Computed values

| crystal | space group | theory | net moment [μB/atom] |
|---|---|---|---|
| Cu2Sr3Si3 | Cmcm | r2SCAN meta-GGA | 0.0 |